{"compound": "Cs2MoBrCl5", "space_group": "I4mm", "method": "r2SCAN+U+rVV10", "conduction-band density-of-states effective mass [m_0]": 3.7, "300 K effective density of conduction-band states N_C [cm^-3]": 1.8e+20, "splitting between the lowest CB and the next like-spin CB [eV]": 1.13, "m_h [m_0]": 5.2, "hole density-of-states effective mass [m_0]": 7.0, "effective valence band density of states (300 K) [cm^-3]": 4.7e+20}
{"compound": "Li4TiTe3O12", "space_group": "P2", "method": "r2SCAN", "conduction-band density-of-states effective mass [m_0]": 6.4, "300 K effective density of conduction-band states N_C [cm^-3]": 4.1e+20, "E_CB2 − E_CB1 [eV]": 0.25, "m_h [m_0]": 3.8, "hole density-of-states effective mass [m_0]": 5.2, "effective valence band density of states (300 K) [cm^-3]": 3e+20}
{"compound": "calcium oxalate", "space_group": "Pmna", "method": "r2SCAN", "conduction-band density-of-states effective mass [m_0]": 7.1, "300 K effective density of conduction-band states N_C [cm^-3]": 4.8e+20, "E_CB2 − E_CB1 [eV]": 0.00, "m_h [m_0]": 14, "hole density-of-states effective mass [m_0]": 10, "effective valence band density of states (300 K) [cm^-3]": 8.5e+20}
{"compound": "Sr3Sm2UN6", "space_group": "C2/m", "method": "r2SCAN", "conduction-band density-of-states effective mass [m_0]": 4.9, "300 K effective density of conduction-band states N_C [cm^-3]": 2.7e+20, "E_CB2 − E_CB1 [eV]": 0.04, "m_h [m_0]": 3.7, "hole density-of-states effective mass [m_0]": 10, "effective valence band density of states (300 K) [cm^-3]": 8.1e+20}
{"compound": "C10H14Cl2MnN2O2", "space_group": "P-1", "method": "r2SCAN+rVV10", "conduction-band density-of-states effective mass [m_0]": 8.9, "300 K effective density of conduction-band states N_C [cm^-3]": 6.7e+20, "splitting between the lowest CB and the next like-spin CB [eV]": 0.06, "hole density-of-states effective mass [m_0]": 13, "effective valence band density of states (300 K) [cm^-3]": 1.2e+21, "separation of the two highest valence bands in the VBM spin channel [eV]": 0.56}
{"compound": "BaSrBiSbO6", "space_group": "P-1", "method": "r2SCAN", "conduction-band density-of-states effective mass [m_0]": 0.42, "300 K effective density of conduction-band states N_C [cm^-3]": 6.8e+18, "E_CB2 − E_CB1 [eV]": 0.10, "m_h [m_0]": 0.92, "hole density-of-states effective mass [m_0]": 1.3, "effective valence band density of states (300 K) [cm^-3]": 3.6e+19}
{"compound": "CsK2TcBr8", "space_group": "P2/m", "method": "r2SCAN+rVV10", "conduction-band density-of-states effective mass [m_0]": 2.2, "300 K effective density of conduction-band states N_C [cm^-3]": 8e+19, "splitting between the lowest CB and the next like-spin CB [eV]": 0.61, "m_h [m_0]": 0.064, "hole density-of-states effective mass [m_0]": 2.2, "effective valence band density of states (300 K) [cm^-3]": 8.4e+19}
{"compound": "RbMnPuS3", "space_group": "Cmcm", "method": "r2SCAN+rVV10", "conduction-band density-of-states effective mass [m_0]": 1.8, "300 K effective density of conduction-band states N_C [cm^-3]": 6.1e+19, "splitting between the lowest CB and the next like-spin CB [eV]": 0.05, "energy separation to the opposite-spin conduction band minimum [eV]": 1.50, "m_h [m_0]": 1.1, "hole density-of-states effective mass [m_0]": 1.5}
{"compound": "Na2Fe(HPO3)2", "space_group": "Pnma", "method": "r2SCAN+U", "conduction-band density-of-states effective mass [m_0]": 15, "300 K effective density of conduction-band states N_C [cm^-3]": 1.5e+21, "splitting between the lowest CB and the next like-spin CB [eV]": 0.00, "hole density-of-states effective mass [m_0]": 25, "effective valence band density of states (300 K) [cm^-3]": 3.2e+21, "separation of the two highest valence bands in the VBM spin channel [eV]": 0.00}
{"compound": "Cs2MgSe2", "space_group": "Ibam", "method": "r2SCAN+rVV10", "conduction-band density-of-states effective mass [m_0]": 0.28, "300 K effective density of conduction-band states N_C [cm^-3]": 3.6e+18, "E_CB2 − E_CB1 [eV]": 1.07, "m_h [m_0]": 1.6, "hole density-of-states effective mass [m_0]": 1.5, "effective valence band density of states (300 K) [cm^-3]": 4.7e+19}
{"compound": "lithium orthoantimonate", "space_group": "P2/c", "method": "r2SCAN", "conduction-band density-of-states effective mass [m_0]": 0.59, "300 K effective density of conduction-band states N_C [cm^-3]": 1.1e+19, "E_CB2 − E_CB1 [eV]": 2.10, "m_h [m_0]": 2.8, "hole density-of-states effective mass [m_0]": 8.2, "effective valence band density of states (300 K) [cm^-3]": 5.9e+20}
{"compound": "Na4Ni3MnO8", "space_group": "C2/m", "method": "r2SCAN+U", "conduction-band density-of-states effective mass [m_0]": 2.9, "300 K effective density of conduction-band states N_C [cm^-3]": 1.2e+20, "splitting between the lowest CB and the next like-spin CB [eV]": 0.29, "energy separation to the opposite-spin conduction band minimum [eV]": 1.55, "m_h [m_0]": 2.3, "hole density-of-states effective mass [m_0]": 3.1}
{"compound": "Bi2ScGaO6", "space_group": "P21/c", "method": "r2SCAN", "conduction-band density-of-states effective mass [m_0]": 0.81, "300 K effective density of conduction-band states N_C [cm^-3]": 1.8e+19, "E_CB2 − E_CB1 [eV]": 0.12, "m_h [m_0]": 1.6, "hole density-of-states effective mass [m_0]": 2.9, "effective valence band density of states (300 K) [cm^-3]": 1.3e+20}
{"compound": "EuGe(BO3)2", "space_group": "R-3", "method": "r2SCAN", "conduction-band density-of-states effective mass [m_0]": 0.83, "300 K effective density of conduction-band states N_C [cm^-3]": 1.9e+19, "splitting between the lowest CB and the next like-spin CB [eV]": 0.99, "separation of the two highest valence bands in the VBM spin channel [eV]": 0.00}
{"compound": "C26H18N4", "space_group": "P-1", "method": "r2SCAN+rVV10", "conduction-band density-of-states effective mass [m_0]": 4.6, "300 K effective density of conduction-band states N_C [cm^-3]": 2.5e+20, "E_CB2 − E_CB1 [eV]": 1.92, "m_h [m_0]": 13, "hole density-of-states effective mass [m_0]": 9.4, "effective valence band density of states (300 K) [cm^-3]": 7.2e+20}
{"compound": "ScPO4", "space_group": "Cmcm", "method": "r2SCAN", "conduction-band density-of-states effective mass [m_0]": 1.5, "300 K effective density of conduction-band states N_C [cm^-3]": 4.5e+19, "E_CB2 − E_CB1 [eV]": 0.84, "m_h [m_0]": 2.1, "hole density-of-states effective mass [m_0]": 5.6, "effective valence band density of states (300 K) [cm^-3]": 3.4e+20}
{"compound": "Rb2LiDyCl6", "space_group": "P21/c", "method": "r2SCAN+rVV10", "conduction-band density-of-states effective mass [m_0]": 3.1, "300 K effective density of conduction-band states N_C [cm^-3]": 1.4e+20, "E_CB2 − E_CB1 [eV]": 0.00, "m_h [m_0]": 2.5, "hole density-of-states effective mass [m_0]": 7.5, "effective valence band density of states (300 K) [cm^-3]": 5.2e+20}
{"compound": "C13H11N3O2Os", "space_group": "P-1", "method": "r2SCAN+rVV10", "conduction-band density-of-states effective mass [m_0]": 6.8, "300 K effective density of conduction-band states N_C [cm^-3]": 4.5e+20, "E_CB2 − E_CB1 [eV]": 0.08, "m_h [m_0]": 13, "hole density-of-states effective mass [m_0]": 9.2, "effective valence band density of states (300 K) [cm^-3]": 7e+20}
{"compound": "C12H14ClN3", "space_group": "P-1", "method": "r2SCAN+rVV10", "conduction-band density-of-states effective mass [m_0]": 3.6, "300 K effective density of conduction-band states N_C [cm^-3]": 1.7e+20, "E_CB2 − E_CB1 [eV]": 0.01, "m_h [m_0]": 3.5, "hole density-of-states effective mass [m_0]": 3.7, "effective valence band density of states (300 K) [cm^-3]": 1.8e+20}
{"compound": "CsKTi2Br8", "space_group": "P-1", "method": "r2SCAN+U+rVV10", "conduction-band density-of-states effective mass [m_0]": 12, "300 K effective density of conduction-band states N_C [cm^-3]": 9.8e+20, "splitting between the lowest CB and the next like-spin CB [eV]": 0.00, "energy separation to the opposite-spin conduction band minimum [eV]": 0.74, "m_h [m_0]": 9.8, "hole density-of-states effective mass [m_0]": 4.2}
{"compound": "Dy2Mo3O10(SeO3)2·H2O", "space_group": "P21/m", "method": "r2SCAN", "conduction-band density-of-states effective mass [m_0]": 6.6, "300 K effective density of conduction-band states N_C [cm^-3]": 4.3e+20, "E_CB2 − E_CB1 [eV]": 0.00, "m_h [m_0]": 4.7, "hole density-of-states effective mass [m_0]": 4.2, "effective valence band density of states (300 K) [cm^-3]": 2.1e+20}
{"compound": "Na3Y3MoO8", "space_group": "C2/m", "method": "r2SCAN+U", "conduction-band density-of-states effective mass [m_0]": 4.7, "300 K effective density of conduction-band states N_C [cm^-3]": 2.6e+20, "splitting between the lowest CB and the next like-spin CB [eV]": 0.96, "hole density-of-states effective mass [m_0]": 18, "effective valence band density of states (300 K) [cm^-3]": 2e+21, "separation of the two highest valence bands in the VBM spin channel [eV]": 0.07}
{"compound": "triclinic hilgardite (Ca2B5O9Cl·H2O)", "space_group": "P1", "method": "r2SCAN", "conduction-band density-of-states effective mass [m_0]": 0.59, "300 K effective density of conduction-band states N_C [cm^-3]": 1.1e+19, "E_CB2 − E_CB1 [eV]": 1.00, "m_h [m_0]": 4.9, "hole density-of-states effective mass [m_0]": 9.4, "effective valence band density of states (300 K) [cm^-3]": 7.2e+20}
{"compound": "BaLu2S4", "space_group": "Pnma", "method": "r2SCAN", "conduction-band density-of-states effective mass [m_0]": 0.54, "300 K effective density of conduction-band states N_C [cm^-3]": 9.9e+18, "E_CB2 − E_CB1 [eV]": 0.34, "m_h [m_0]": 0.90, "hole density-of-states effective mass [m_0]": 1.3, "effective valence band density of states (300 K) [cm^-3]": 3.7e+19}
{"compound": "TlSr2IO6", "space_group": "R3", "method": "r2SCAN", "conduction-band density-of-states effective mass [m_0]": 2.3, "300 K effective density of conduction-band states N_C [cm^-3]": 8.7e+19, "E_CB2 − E_CB1 [eV]": 1.65, "m_h [m_0]": 5.5, "hole density-of-states effective mass [m_0]": 13, "effective valence band density of states (300 K) [cm^-3]": 1.2e+21}
{"compound": "Ba2IrO4", "space_group": "P4/mmm", "method": "r2SCAN", "conduction-band density-of-states effective mass [m_0]": 12, "300 K effective density of conduction-band states N_C [cm^-3]": 1e+21, "splitting between the lowest CB and the next like-spin CB [eV]": 0.00, "m_h [m_0]": 12, "hole density-of-states effective mass [m_0]": 15, "effective valence band density of states (300 K) [cm^-3]": 1.4e+21}
{"compound": "K2RaIrO4", "space_group": "I-4m2", "method": "r2SCAN", "conduction-band density-of-states effective mass [m_0]": 6.4, "300 K effective density of conduction-band states N_C [cm^-3]": 4.1e+20, "splitting between the lowest CB and the next like-spin CB [eV]": 0.00, "m_h [m_0]": 7.5, "hole density-of-states effective mass [m_0]": 5.9, "effective valence band density of states (300 K) [cm^-3]": 3.6e+20}
{"compound": "Rb2CeBr6", "space_group": "P21/c", "method": "r2SCAN+rVV10", "conduction-band density-of-states effective mass [m_0]": 38, "300 K effective density of conduction-band states N_C [cm^-3]": 5.8e+21, "E_CB2 − E_CB1 [eV]": 0.00, "m_h [m_0]": 3.0, "hole density-of-states effective mass [m_0]": 8.2, "effective valence band density of states (300 K) [cm^-3]": 5.9e+20}
{"compound": "TlAgTeF6", "space_group": "P3", "method": "r2SCAN", "conduction-band density-of-states effective mass [m_0]": 1.8, "300 K effective density of conduction-band states N_C [cm^-3]": 5.9e+19, "E_CB2 − E_CB1 [eV]": 1.22, "m_h [m_0]": 12, "hole density-of-states effective mass [m_0]": 18, "effective valence band density of states (300 K) [cm^-3]": 1.9e+21}
{"compound": "NaH2AsO4·H2O", "space_group": "P212121", "method": "r2SCAN", "conduction-band density-of-states effective mass [m_0]": 0.52, "300 K effective density of conduction-band states N_C [cm^-3]": 9.4e+18, "E_CB2 − E_CB1 [eV]": 1.18, "m_h [m_0]": 22, "hole density-of-states effective mass [m_0]": 21, "effective valence band density of states (300 K) [cm^-3]": 2.4e+21}
{"compound": "Zn2PdF6", "space_group": "P-31m", "method": "r2SCAN", "conduction-band density-of-states effective mass [m_0]": 26, "300 K effective density of conduction-band states N_C [cm^-3]": 3.4e+21, "splitting between the lowest CB and the next like-spin CB [eV]": 0.03, "m_h [m_0]": 9.0, "hole density-of-states effective mass [m_0]": 12, "effective valence band density of states (300 K) [cm^-3]": 9.8e+20}
{"compound": "cobalt(III) phosphate", "space_group": "P21", "method": "r2SCAN+U", "conduction-band density-of-states effective mass [m_0]": 11, "300 K effective density of conduction-band states N_C [cm^-3]": 9.2e+20, "splitting between the lowest CB and the next like-spin CB [eV]": 0.00, "m_h [m_0]": 7.2, "hole density-of-states effective mass [m_0]": 11, "effective valence band density of states (300 K) [cm^-3]": 9.6e+20}